amorphous Ta2O5 between TiN(001) electrodes, Ti atom (bonded to 5 N at 2.02 to 2.22 Å; in the electrode's outer plane) in a stack
functional: PBEsol ΔSCF on r2SCAN geometries
remark: atoms' shifts narrowly missed their lab check; one small model of the interface
core-level Ti 2p3/2 binding energy (from the Fermi level, calibrated to one measured line): 455.59 eV
core-level Ti 2p binding-energy shift (relative to the mean line inside the electrode): 0.03 eV
initial-state part of the Ti 2p shift (relative to the mean line inside the electrode): 0.04 eV
final-state (screening) part of the Ti 2p shift (relative to the mean line inside the electrode): -0.01 eV

clean TiN(100) surface, surface Ti atom (bonded to 5 N, and to N of the adsorbate; level with the adsorbate-free surface's top heavy atom; one of 2 alike) beside intact adsorbed Hf(NMe2)4, adsorption density 0.86 nm⁻²
functional: RPBE ΔSCF on r2SCAN+rVV10 geometries
remark: its lab check passed, but had no case like this; its calibration, in a metal, may not carry over
core-level Ti 2p3/2 binding energy (from the Fermi level, calibrated to one measured line): 454.90 eV

clean rutile-TiO$_2$(110) slab, surface Ti atom (bonded to 6 O; 1.1 Å below the surface's top heavy atom; one of 6 alike)
functional: r2SCAN ΔSCF on r2SCAN+rVV10 geometries
remark: its calibration, in a metal, may not carry over; less sure for a transition metal in a compound
core-level Ti 2p3/2 binding energy (from the vacuum level, calibrated to one measured line): 463.20 eV

monoclinic HfO2(010) between TiN(001) electrodes with 3.7 more O per nm², Ti atom (bonded to 1 O at 2.00 Å and 5 N at 2.03 to 2.22 Å; in the electrode's outer plane) in a stack
functional: PBEsol ΔSCF on r2SCAN geometries
remark: atoms' shifts narrowly missed their lab check; one small model of the interface
core-level Ti 2p3/2 binding energy (from the Fermi level, calibrated to one measured line): 456.05 eV
core-level Ti 2p binding-energy shift (relative to the mean line inside the electrode): 0.62 eV
initial-state part of the Ti 2p shift (relative to the mean line inside the electrode): 0.66 eV
final-state (screening) part of the Ti 2p shift (relative to the mean line inside the electrode): -0.04 eV

(0001)-oriented β-Si$_3$N$_4$ with surface concentrations of 6.0 × 10¹⁴ NH$_2$/cm² and 6.0 × 10¹⁴ NH/cm², Ti atom (bonded to 4 O, and to N of the surface) of intact adsorbed Ti(OiPr)4, adsorption density 0.67 nm⁻²
functional: r2SCAN ΔSCF on r2SCAN+rVV10 geometries
remark: its lab check passed, but had no case like this; its calibration, in a metal, may not carry over; less sure, as electrons probably drifted into a level that the hole pulls down; less sure for a transition metal in a compound
core-level Ti 2p3/2 binding energy (from the vacuum level of the adsorbate-free surface, calibrated to one measured line): 461.21 eV

Ti$_3$AlC(001)/m-HfO$_2$(001)/Ti$_3$AlC(001) MIM structure, Ti atom (bonded to 2 O at 2.11 to 2.48 Å and 3 Al at 2.75 to 3.00 Å; bonded to the added O; in the electrode's outer plane) at O on C's site (2.1 Å into the electrode from the electrode's outer plane) in a stack
functional: PBEsol ΔSCF on r2SCAN geometries
remark: atoms' shifts narrowly missed their lab check; one small model of the interface; the stack's own moments are left out
core-level Ti 2p3/2 binding energy (from the Fermi level, calibrated to one measured line): 454.76 eV
core-level Ti 2p binding-energy shift (relative to the mean line inside the electrode without the defect): 0.18 eV
initial-state part of the Ti 2p shift (relative to the mean line inside the electrode without the defect): 0.53 eV
final-state (screening) part of the Ti 2p shift (relative to the mean line inside the electrode without the defect): -0.35 eV

orthorhombic Hf$_{0.5}$Zr$_{0.5}$O$_2$ sandwiched between two TiN(111) electrodes with 5.6 extra O/nm², Ti atom (bonded to 3 N at 1.98 to 2.09 Å, 2 O at 2.17 to 2.18 Å and 1 Cl at 2.43 Å; bonded to the added Cl; in the electrode's outer plane that the polarization points away from) at Cl on O's site (1.6 Å into the orthorhombic Hf0.5Zr0.5O2 from the electrode's outer plane that the polarization points away from) in a stack
functional: r2SCAN ΔSCF
remark: atoms' shifts narrowly missed their lab check; one small model of the interface; the oxide has a head-to-head domain wall
core-level Ti 2p3/2 binding energy (from the Fermi level, calibrated to one measured line): 454.66 eV
core-level Ti 2p binding-energy shift (relative to the mean line inside the electrode without the defect): -0.49 eV

amorphous ZrO2 between TiN(001) electrodes with 5.2 more O per nm², Ti atom (bonded to 6 N at 2.07 to 2.16 Å; 4.3 Å into the electrode from the electrode's outer plane) in a stack
functional: r2SCAN ΔSCF
remark: atoms' shifts narrowly missed their lab check; one small model of the interface
core-level Ti 2p3/2 binding energy (from the Fermi level, calibrated to one measured line): 455.08 eV
core-level Ti 2p binding-energy shift (relative to the mean line inside the electrode): -0.01 eV

clean NiAl(110) surface, Ti atom (bonded to 4 F, and to Ni of the surface) of intact adsorbed TiF4, adsorption density 1.08 nm⁻²
functional: PBEsol ΔSCF on r2SCAN+rVV10 geometries
remark: its lab check passed, but had no case like this; its calibration, in a metal, may not carry over; less sure for a transition metal in a compound
core-level Ti 2p3/2 binding energy (from the Fermi level, calibrated to one measured line): 455.66 eV

bare TiSi$_2$ (001) substrate (C54 phase), surface Ti atom (bonded to H and 8 Si, and to C and Co of the adsorbate; level with the adsorbate-free surface's top heavy atom) beside intact adsorbed CoCp2, adsorption density 0.64 nm⁻²
functional: RPBE ΔSCF on r2SCAN+rVV10 geometries
remark: its lab check passed, but had no case like this; the thin slab distorts; the surface is metastable, as it has a lower form; partly dissociated, with a bond stretched by over 18%; its calibration, in a metal, may not carry over
core-level Ti 2p3/2 binding energy (from the Fermi level, calibrated to one measured line): 453.91 eV

am-Al$_2$O$_3$ with a surface OH concentration of 7.2 per nm², Ti atom (bonded to 4 Cl, and to 2 O of the surface) of intact adsorbed TiCl4, adsorption density 0.90 nm⁻²
functional: HSE06 ΔSCF on r2SCAN+rVV10 geometries
remark: its lab check passed, but had no case like this; one small patch, and a learned potential made the glass; the surface is metastable, as it has a lower form; its calibration, in a metal, may not carry over; less sure, as electrons probably drifted into a level that the hole pulls down; less sure for a transition metal in a compound
core-level Ti 2p3/2 binding energy (from the vacuum level of the adsorbate-free surface, calibrated to one measured line): 463.41 eV

gaseous titanium tetrachloride (TiCl4), Ti atom (bonded to 4 Cl), gas phase, single molecule
functional: RPBE ΔSCF on r2SCAN+rVV10 geometries
remark: its calibration, in a metal, may not carry over; less sure for a transition metal in a compound
core-level Ti 2p3/2 binding energy (from the vacuum level, calibrated to one measured line): 464.60 eV

amorphous Al2O3 between TiN(001) electrodes, Ti atom (bonded to 5 N at 2.03 to 2.19 Å and 1 O at 2.18 Å; in the electrode's outer plane) in a stack
functional: LAK ΔSCF on r2SCAN geometries
remark: atoms' shifts narrowly missed their lab check; one small model of the interface; the stack has a lower, rebuilt form
core-level Ti 2p3/2 binding energy (from the Fermi level, calibrated to one measured line): 455.26 eV
core-level Ti 2p binding-energy shift (relative to the mean line inside the electrode): 0.21 eV

metal-insulator-metal stack of amorphous HfO$_2$ and amorphous SiO$_2$ with TiN(001) electrodes (oxygen excess of 1.7 nm⁻²), Ti atom (bonded to 6 N at 1.88 to 2.41 Å; bonded to the added N; 0.3 Å outside the electrode's outer plane against the amorphous HfO2) at interstitial N (2.1 Å into the amorphous HfO2 from the electrode's outer plane) in a stack
functional: PBEsol ΔSCF on r2SCAN geometries
remark: atoms' shifts narrowly missed their lab check; one small model of the interface; includes a wider rearrangement of the stack
core-level Ti 2p3/2 binding energy (from the Fermi level, calibrated to one measured line): 456.13 eV
core-level Ti 2p binding-energy shift (relative to the mean line inside the electrode without the defect): 0.55 eV
initial-state part of the Ti 2p shift (relative to the mean line inside the electrode without the defect): 0.26 eV
final-state (screening) part of the Ti 2p shift (relative to the mean line inside the electrode without the defect): 0.29 eV

am-InGaZnO$_4$ with a surface OH concentration of 6.9 per nm², Ti atom (bonded to 4 Cl, and to O of the surface) of intact adsorbed TiCl4, adsorption density 0.86 nm⁻²
functional: r2SCAN ΔSCF on r2SCAN+rVV10 geometries
remark: its lab check passed, but had no case like this; one small patch, and a learned potential made the glass; the surface is metastable, as it has a lower form; its calibration, in a metal, may not carry over; a bond of the surface opens; less sure, as electrons probably drifted into a level that the hole pulls down; less sure for a transition metal in a compound
core-level Ti 2p3/2 binding energy (from the vacuum level of the adsorbate-free surface, calibrated to one measured line): 462.43 eV

gaseous tetramethoxotitanium (Ti(OMe)4), Ti atom (bonded to 4 O), gas phase, single molecule
functional: HSE06 ΔSCF on r2SCAN+rVV10 geometries
remark: its calibration, in a metal, may not carry over; less sure for a transition metal in a compound
core-level Ti 2p3/2 binding energy (from the vacuum level, calibrated to one measured line): 462.83 eV

Ir(111) surface with a 1/4 ML (2×2) oxygen overlayer in fcc hollow sites, Ti atom (bonded to 4 Cl, and to O of the surface) of intact adsorbed TiCl4, adsorption density 0.98 nm⁻²
functional: r2SCAN ΔSCF on r2SCAN+rVV10 geometries
remark: its lab check passed, but had no case like this; its calibration, in a metal, may not carry over; less sure for a transition metal in a compound
core-level Ti 2p3/2 binding energy (from the Fermi level, calibrated to one measured line): 455.79 eV